First-principles data

Formula & System & Functional & Remark & log10 of the reactive sticking coefficient at 300 °C, neglecting site blocking by the layer \\
\hline
the reaction SiH3Cl* → SiH2Cl* + H* on Si-terminated C54-TiSi2(111) precovered with 8.8 Br per nm² & 1.36 nm² cell & harmonic transition-state theory on optB88-vdW//rev-vdW-DF2 & the same calculation in rev-vdW-DF2 missed its lab check on clean surfaces' barriers; the layer has a lower arrangement that the search missed; the barrier may be too high, as the path starts above the reactants' lowest state; the surface itself rearranges; counts from the reactant's rearranged layer; the top may be too high, as its layer is in a higher form than the reactant's; the search may have missed a lower arrangement of the layer; may include a further rebuilding of the surface; the layer is metastable & -17.8 \\
CoH(PF3)4* → CoH(PF3)3* + PF3* on the (100) face of CoSi, Co/Si-terminated, with 6.4 Cl nm⁻² preadsorbed & 1.56 nm² cell & harmonic transition-state theory on RPBE//rev-vdW-DF2 & may be too fast, as any rise to the separated fragments isn't counted & -24.3 \\
H abstraction from adsorbed Cu(acac)2, giving Cu(CH3C(O)CHC(CH2)O)(acac)* and H*, on θ-CuAl2(001) (Al termination) bearing a CH3CH(CH2)CH3 precoverage of 1.6 nm⁻² & 1.83 nm² cell, acac: acetylacetonate & harmonic transition-state theory on RPBE//rev-vdW-DF2 & the surface itself rearranges; counts from the reactant's rearranged layer; may be too fast, as any rise to the separated fragments isn't counted & -0.1 \\
the reaction Rh(C2H4)2(Cp)* → Rh(cyclo[CCHCHCHCH])(C2H4)2* + H* on Rh(211) precovered with 7.3 CO per nm² & 1.78 nm² cell & harmonic transition-state theory on optB88-vdW//rev-vdW-DF2 & the same calculation in rev-vdW-DF2 missed its lab check on clean surfaces' barriers; may be too fast, as any rise to the separated fragments isn't counted & 0.0 \\
reaction MoHCp(CO)3* → MoH(cyclo[CCHCHCHCH])(CO)3* + H* on Mo(110) precovered with 11.4 H per nm² & 1.75 nm² cell & harmonic transition-state theory on rev-vdW-DF2 & this method missed its lab check on clean surfaces' barriers; the barrier may be far too high, as the path may not begin at the reactant's lowest pose; may be too fast, as any rise to the separated fragments isn't counted & 0.0 \\
SiH2Cl2* → SiH2Cl* + Cl* step on RhSi(011) with Si termination, MnP prototype, axes b < a < c, and 10.1 F per nm² preadsorbed & 1.58 nm² cell & harmonic transition-state theory on rev-vdW-DF2 & this method missed its lab check on clean surfaces' barriers; the layer has a lower arrangement that the search missed; the surface itself rearranges; counts from the reactant's rearranged layer; the top may be too high, as its layer is in a higher form than the reactant's; may include a further rebuilding of the surface; any barrier to entering the layer is left out; only an estimate, as no saddle converged & -3.7 \\
HCHO* dissociation to CH2* + O* on Cl/Ir(111) with 7.8 Cl atoms/nm² & 1.03 nm² cell & harmonic transition-state theory on r²SCAN+rVV10//rev-vdW-DF2 & the same calculation in rev-vdW-DF2 missed its lab check on clean surfaces' barriers; the barrier may be too high, as the path starts above the reactants' lowest state; the search may have missed a lower arrangement of the layer; a lower path, on which other bonds change too, may exist & -20.6 \\
Si2Cl6* → SiCl2SiCl3* + Cl* step on a NiSi(111) slab with Ni/Si termination and 1.9 Me-amd per nm² already adsorbed & 1.54 nm² cell, Me-amd: N,N'-dimethylacetamidinate & harmonic transition-state theory on RPBE//rev-vdW-DF2 & the search may have missed a lower arrangement of the layer; may be too fast, as any rise to the separated fragments isn't counted & -17.7 \\
reaction CH3OH* → CH3O* + H* on Ru(10-15) precovered with 0.6 p-cymene per nm² & 1.69 nm² cell, cymene: p-cymene & harmonic transition-state theory on optB88-vdW//rev-vdW-DF2 & the same calculation in rev-vdW-DF2 missed its lab check on clean surfaces' barriers; the search may have missed a lower arrangement of the layer; any barrier to entering the layer is left out & 0.0 \\
reaction SiH2I2* → SiH2I* + I* on Si-terminated CoSi2(111) precovered with 2.7 Me-amd per nm² & 1.49 nm² cell, Me-amd: N,N'-dimethylacetamidinate & harmonic transition-state theory on RPBE//rev-vdW-DF2 & the layer has a lower arrangement that the search missed; the barrier may be too low, as DFT didn't follow the whole path & -16.4 \\
decomposition of RuF5* to RuF4* + F* on Ru/Si-terminated RuSi(110) in the CsCl structure type, preloaded with 10.3 F/nm² & 0.97 nm² cell & harmonic transition-state theory on r²SCAN+rVV10//rev-vdW-DF2 & the same calculation in rev-vdW-DF2 missed its lab check on clean surfaces' barriers; the layer has a lower arrangement that the search missed; the surface itself rearranges; counts from the reactant's rearranged layer; the top may be too high, as its layer is in a higher form than the reactant's; the search may have missed a lower arrangement of the layer; may include a further rebuilding of the surface; the layer is metastable; any barrier to entering the layer is left out; no saddle was found on the path; may be too fast, as any rise to the separated fragments isn't counted & 0.0 \\
reaction SiH3N(CH3)2* → N(CH3)2* + SiH3* on Si-terminated TaSi2(10-12) precovered with 3.9 N(CH3)2 per nm² & 1.53 nm² cell & harmonic transition-state theory on rev-vdW-DF2 & this method missed its lab check on clean surfaces' barriers; the barrier may be far too high, as the path may not begin at the reactant's lowest pose; the layer rearranges into a higher form than its reference, and a lower one may exist; a lower path, on which other bonds change too, may exist; may be too fast, as any rise to the separated fragments isn't counted & -12.8 \\
the reaction Ni(CH2CHCH2)(Cp)* → Ni(Cp)* + CH2CHCH2* on Al/Ni-terminated NiAl(110) precovered with 10.7 H per nm² & 0.94 nm² cell & harmonic transition-state theory on RPBE//rev-vdW-DF2 & DFT didn't follow the whole path; may be too fast, as any rise to the separated fragments isn't counted & -16.0 \\
the reaction HCl* → Cl* + H* on Si-terminated Mo3Si(110) precovered with 11.8 N per nm² & 1.35 nm² cell & harmonic transition-state theory on rev-vdW-DF2 & this method missed its lab check on clean surfaces' barriers; the layer has a lower arrangement that the search missed; the surface itself rearranges; counts from the reactant's rearranged layer; the top may be too high, as its layer is in a higher form than the reactant's; may include a further rebuilding of the surface; the barrier may be far too high, as the top wasn't joined to the reactant; any barrier to entering the layer is left out; no saddle, as the path falls straight to the products & -3.8 \\
the reaction MoF6* → MoF5* + F* on Si-terminated tetragonal MoSi2(112) precovered with 6.5 CH3 per nm² & 1.24 nm² cell & harmonic transition-state theory on RPBE//rev-vdW-DF2 & the layer has a lower arrangement that the search missed; the saddle has no imaginary mode on a rigid slab; the surface itself rearranges; the layer rearranges into a higher form than its reference, and a lower one may exist; may include a further rebuilding of the surface; any barrier to entering the layer is left out; the saddle is mainly another motion than the bond's breaking; may be too fast, as any rise to the separated fragments isn't counted & -9.1 \\
the reaction Si2Cl6* → SiCl2SiCl3* + Cl* on Si-terminated NbSi2(10-12) precovered with 6.5 CH3 per nm² & 1.53 nm² cell & harmonic transition-state theory on rev-vdW-DF2 & this method missed its lab check on clean surfaces' barriers; the surface itself rearranges; the layer rearranges into a higher form than its reference, and a lower one may exist; may include a further rebuilding of the surface; any barrier to entering the layer is left out; no saddle, and the path may rise further; may be too fast, as any rise to the separated fragments isn't counted & -16.3 \\
the reaction Si3H8* → SiH3SiHSiH3* + H* on Si-terminated IrSi(011) (axes b < a < c) precovered with 5.1 F per nm² & 1.57 nm² cell & harmonic transition-state theory on rev-vdW-DF2 & this method missed its lab check on clean surfaces' barriers; any barrier to entering the layer is left out; the saddle is mainly another motion than the bond's breaking & 0.0 \\